Computed values

Q: What does hybrid DFT (HSE06) give for ZnLuAlTe4 [I-4]?
A: The computed smallest direct gap is 2.900 eV.

Task: estimate the hybrid DFT (HSE06) result for YScInN3 [Imm2].
Answer: computed smallest direct gap 2.718 eV

Task: estimate the r2SCAN+rVV10 result for Pb3CdSSe3 [Imm2].
Answer: computed smallest direct gap 1.372 eV

Q: What does RS-DDH give for CH₈N₄O₄Te [P1̄] (-2% (100) biaxial strain)?
A: The computed smallest direct gap is 6.246 eV.

Q: What does hybrid DFT (HSE06) give for GaInB₆N₈ [Pmm2] (at 1 gigapascals)?
A: The computed smallest direct gap is 2.034 eV.

Q: What does DFT (r2SCAN) give for Na₂SnMoN₄ [I4̄]?
A: The computed smallest direct gap is 2.061 eV.

Task: estimate the hybrid DFT (HSE06) result for Y₃ScO₆ [R3] (under uniaxial strain of +1.6% in the [0001] direction, other dimensions fixed).
Answer: computed smallest direct gap 6.406 eV, E(ε) − E(0) 2.157 meV atom⁻¹ and uniaxial stress (tension positive) 3.149 GPa

Q: What does WC give for Li₆AsBi [P6̄m2]?
A: The computed smallest direct gap is 1.012 eV.